Calculated properties

We ran r2SCAN+rVV10 on a full inhibitor layer of aniline (bound by aniline → aniline*) on clean Ir(111) (inhibitor coverage 1.3 nm⁻² (molecules), 1.59 nm² cell) (remark: one more molecule would fit) and found that its work function is 3.57 eV.
We ran RPBE//r2SCAN+rVV10 on H/Al(100) with 25.1 H atoms nm⁻² adsorbed on the originally clean surface (simulation cell with a 1.27 nm² cross-section parallel to the surface) (remark: a rebuilt layer, which a real surface needn't reach; r2SCAN+rVV10 missed its lab check on level shifts) and found that its work function is 4.25 eV and its change in work function from the unmodified surface is 0.02 eV.
We ran rev-vdW-DF2 on the O* adlayer on NiSi(010) (Ni/Si termination, b < a < c) (1.16 nm² of surface per periodic cell) (remark: the surface itself rearranges) and found that its work function (6.9 per nm²) is 5.50 eV, its mean Bader charge per adsorbate (6.9 per nm²) is -1.54 e, its work function (10.4 per nm²) is 6.08 eV, its mean Bader charge per adsorbate (10.4 per nm²) is -1.50 e, its work function (11.3 per nm²) is 6.23 eV and its mean Bader charge per adsorbate (11.3 per nm²) is -1.49 e.
We ran PBEsol on rescaled r2SCAN geometries on a free-standing (110) slab, 0.57 nm thick, of copper dialuminide in I4/mcm (5 atomic layers, Al termination on both faces, as-cut d_12 = 1.35 Å to the subsurface Al layer, ordered O overlayer on the top face, coverage 4.9 atoms nm⁻²) (remark: this method missed its lab check on elements' work functions) and found that its work function (mean of the top and bottom faces) is 4.94 eV.
We ran rev-vdW-DF2 on adsorbed NH on the Al/Ir-terminated (110) surface of IrAl (1.02 nm² of surface per periodic cell) (remark: the surface itself rearranges) and found that its work function (9.8 per nm²) is 3.05 eV, its mean Bader charge per adsorbate (9.8 per nm²) is -1.23 e, its work function (11.7 per nm²) is 2.96 eV, its mean Bader charge per adsorbate (11.7 per nm²) is -1.18 e, its work function (12.7 per nm²) is 3.23 eV and its mean Bader charge per adsorbate (12.7 per nm²) is -1.18 e.
When an adlayer of AlF on Al-terminated γ-TiAl(110) (1.37 nm² of surface per periodic cell) is calculated with rev-vdW-DF2 (remark: at best metastable in rev-vdW-DF2; lies above a mixture of thinner and denser layers in rev-vdW-DF2), the work function (11.0 per nm²) is 5.74 eV.
We ran r²SCAN on a freestanding 0.65-nm-diameter nanowire oriented along the [10-10] direction of tungsten monocarbide in P-6m2 (wire stoichiometry W8C8, 16 atoms in the 1D unit cell) (remark: this method missed its lab check on elements' work functions; magnetic here, unlike the bulk, perhaps spuriously; counted from a Fermi level inside its gap) and found that its work function is 4.38 eV.
When an adlayer of C2H4 on Rh(111) (1.01 nm² cell) is calculated with rev-vdW-DF2, the work function (4.0 per nm²) is 4.09 eV, the mean Bader charge per adsorbate (4.0 per nm²) is -0.11 e, the work function (5.0 per nm²) is 4.17 eV, the mean Bader charge per adsorbate (5.0 per nm²) is -0.15 e, the work function (6.0 per nm²) is 4.19 eV and the mean Bader charge per adsorbate (6.0 per nm²) is -0.18 e.
When initially bare cubic TaN(100), after replacing 10.4 N per nm² by O (0.77 nm² cell) is calculated with rev-vdW-DF2//r2SCAN+rVV10 (remark: a rebuilt layer, which a real surface needn't reach; the starting surface has a lower form), the work function is 5.35 eV and the change in work function from the unmodified surface is 1.83 eV.
We ran r2SCAN+rVV10 on pseudomorphic Zn on Al(110) (1 monolayer) and found that its work function is 4.29 eV, its shortest distance from the first layer to substrate Al is 2.67 Å and its magnitude of the top layer's Hirshfeld spin moment per atom is 0.00 μB.
We ran rev-vdW-DF2 on an adlayer of C6H6 on Mo(111) (1.2 nm² cell) and found that its work function (0.8 per nm²) is 3.84 eV, its mean Bader charge per adsorbate (0.8 per nm²) is -1.13 e, its work function (1.7 per nm²) is 3.57 eV, its mean Bader charge per adsorbate (1.7 per nm²) is -0.85 e, its work function (2.5 per nm²) is 3.45 eV and its mean Bader charge per adsorbate (2.5 per nm²) is -0.91 e.
When a freestanding 1.49-nm-diameter nanowire oriented along the [111] direction of nickel monoaluminide in Pm-3m (wire stoichiometry Al37Ni37, 74 atoms in the 1D unit cell) is calculated with r²SCAN (remark: this method missed its lab check on elements' work functions), the work function is 4.76 eV.
We ran r2SCAN+rVV10 on a full inhibitor layer of aniline (bound by aniline → C6H6N* + ½ H2) on clean Cu(111) (inhibitor coverage 5.4 nm⁻² (molecules), 1.48 nm² cell) (remark: the full layer is unfavourable at 200 °C and 100 Pa) and found that its work function is 3.88 eV.
When pseudomorphic cobalt on molybdenum (100) (1 ML coverage) is calculated with r2SCAN+rVV10 (remark: the slab's magnetism may be an artefact), the work function is 4.62 eV, the shortest distance from the first layer to substrate Mo is 2.54 Å, the Bader charge per atom of the first layer is -0.26 e, the magnitude of the top layer's Hirshfeld spin moment per atom is 1.86 μB and the top layer's d-band centre relative to the Fermi level is -1.44 eV.
When a free-standing (110) slab, 0.4 nm thick, of cobalt monoaluminide in Pm-3m (number of atomic layers N = 2) is calculated with PBEsol (remark: this method missed its lab check on elements' work functions), the work function is 4.73 eV.
We ran rev-vdW-DF2 on an adlayer of CH3O on Si-terminated TiSi2(111) in the C54 phase (1.36 nm² of surface per periodic cell) (remark: the surface itself rearranges; lies above a mixture of thinner and denser layers in rev-vdW-DF2) and found that its work function (4.4 per nm²) is 3.64 eV and its mean Bader charge per adsorbate (4.4 per nm²) is -0.83 e.
We ran rev-vdW-DF2//r2SCAN+rVV10 on Br/Au(100) with 8.9 Br atoms nm⁻² adsorbed on the originally clean surface (simulation cell with a 1.34 nm² cross-section parallel to the surface) (remark: a rebuilt layer, which a real surface needn't reach; r2SCAN+rVV10 missed its lab check on level shifts) and found that its work function is 6.14 eV and its change in work function from the unmodified surface is 0.83 eV.
When a free-standing (100) slab, 1.1 nm thick, of cobalt monosilicide in P213 (20-atomic-layer slab, Co/Si termination on both sides, each cut 0.87 Å above the adjacent Co/Si layer) is calculated with RPBE on rescaled r2SCAN geometries (remark: this method missed its lab check on elements' work functions), the work function is 4.43 eV.
When the (112) facet of tetragonal MoSi2, Si-terminated, with adsorbed (CH3)3CN (1.65 nm² of surface per periodic cell) is calculated with rev-vdW-DF2 (remark: the surface itself rearranges), the work function (4.2 per nm²) is 3.19 eV and the mean Bader charge per adsorbate (4.2 per nm²) is -1.43 e.
When a free-standing (100) slab, 1.17 nm thick, of niobium monophosphide in I41md (number of atomic layers N = 7) is calculated with r²SCAN (remark: this method missed its lab check on elements' work functions; magnetic here, unlike the bulk, perhaps spuriously), the work function is 4.69 eV.
We ran rev-vdW-DF2 on CHC adlayer on the Ru(10-15) surface (1.35 nm² of surface per periodic cell) (remark: at best metastable in rev-vdW-DF2) and found that its work function (10.3 per nm²) is 3.60 eV and its mean Bader charge per adsorbate (10.3 per nm²) is -0.59 e.
We ran r²SCAN on a free-standing 0.75 nm thick (100) film of RuAl in Pm-3m (5 atomic layers, both faces Al-terminated) (remark: this method missed its lab check on elements' work functions) and found that its work function is 3.10 eV.
When a freestanding 1.97-nm-diameter nanowire oriented along the [111] direction of columbium in Im-3m (48 atoms in one repeat length) is calculated with RPBE on rescaled r2SCAN geometries (remark: this method missed its lab check on elements' work functions), the work function is 4.10 eV.
We ran r2SCAN+rVV10 on pseudomorphic silver on tungsten (110) (3 atomic layers) and found that its work function is 4.41 eV, its shortest distance from the first layer to substrate W is 2.86 Å, its Bader charge per atom of the first layer is -0.14 e, its magnitude of the top layer's Hirshfeld spin moment per atom is 0.00 μB and its top layer's d-band centre relative to the Fermi level is -4.48 eV.
We ran RPBE on rescaled r2SCAN geometries on a freestanding 0.43-nm-diameter nanowire oriented along the [110] direction of niobium monoarsenide in I41md (wire stoichiometry Nb2As2, 4 atoms in the 1D unit cell) (remark: this method missed its lab check on elements' work functions) and found that its work function is 4.34 eV.
When an inhibitor layer of pyrrole (bound by pyrrole → C4H4N* + ½ H2) on clean W(110) (inhibitor coverage 0.7 nm⁻² (molecules), 1.48 nm² cell) is calculated with r2SCAN+rVV10, the work function is 4.29 eV.
We ran r2SCAN+rVV10 on one vanadium atom on a free-standing graphene sheet with a single carbon vacancy (adsorption site, 71-atom periodic sheet) and found that its work function (on the atom's side) is 3.66 eV.
We ran rev-vdW-DF2 on an adlayer of CN on Si-terminated HfSi(210) (axes b < c < a) (1.07 nm² cell) (remark: at best metastable in rev-vdW-DF2) and found that its work function (7.5 per nm²) is 6.68 eV and its mean Bader charge per adsorbate (7.5 per nm²) is -0.94 e.
We ran rev-vdW-DF2 on the Ni-terminated (100) surface of δ-phase Ni2Si with adsorbed N atoms (lattice axes b < a < c) (1.05 nm² of surface per periodic cell) (remark: the surface itself rearranges; may be far too high, as forms that rebuild the surface were set aside) and found that its work function (7.6 per nm²) is 5.29 eV, its mean Bader charge per adsorbate (7.6 per nm²) is -1.55 e, its work function (9.6 per nm²) is 5.35 eV and its mean Bader charge per adsorbate (9.6 per nm²) is -1.56 e.
When pseudomorphic molybdenum on niobium (100) (1 ML coverage) is calculated with r2SCAN+rVV10, the work function is 3.75 eV, the shortest distance from the first layer to substrate Nb is 2.67 Å, the Bader charge per atom of the first layer is -0.48 e, the magnitude of the top layer's Hirshfeld spin moment per atom is 1.07 μB and the top layer's d-band centre relative to the Fermi level is 0.22 eV.
We ran PBEsol on rescaled r2SCAN geometries on a free-standing (100) slab, 0.84 nm thick, of platinum monosilicide in Pnma (atomic layers: 12, termination: Si on Pt (both surfaces), as-cut outer layer spacing: 0.96 Å) (remark: this method missed its lab check on elements' work functions) and found that its work function is 4.98 eV.
We ran r2SCAN+rVV10 on pseudomorphic copper on iridium (110) (3 atomic layers) and found that its work function is 4.58 eV, its shortest distance from the first layer to substrate Ir is 2.59 Å, its Bader charge per atom of the first layer is 0.21 e, its magnitude of the top layer's Hirshfeld spin moment per atom is 0.00 μB and its top layer's d-band centre relative to the Fermi level is -2.18 eV.